1. Mo₂RuNi (space group P4/mmm): r2SCAN+rVV10 DOS within ~0.2 eV of EF 0.591 states/eV per atom, average vF 5.389 10⁵ m/s
2. Cd₄Bi₂O (space group I4/mmm): r2SCAN+rVV10 calculated bandgap 0.00 eV
3. GaB₂P₃ (space group P3m1), at 16 GPa: SevenNet-0 (machine-learned potential) volume per atom 12.7 Å³/atom
4. Ba₃Bi₂ (space group P3̄m1): r2SCAN formation energy -1.16 eV/atom
5. GaAlB₂P₄ (space group Amm2), -2% biaxial strain in the (001) plane: PET-MAD-S 1.6 (machine-learned potential) volume per atom 15.2 Å³/atom
6. Mg₂Pb₂SnS₅ (space group R3m), at 1 GPa: HSE06 calculated smallest direct gap 1.196 eV
7. CsLi₂F₃ (space group Immm), on the lattice of RbLi2F3: DD-r2SCANH+SOC calculated bandgap 11.67 eV
8. RuNbCN (space group Amm2), on the lattice of RuMoCN: r2SCAN avg. NN distance rNN 2.082 Å, average distance from the Nb site to its 6 nearest neighbors 2.181 Å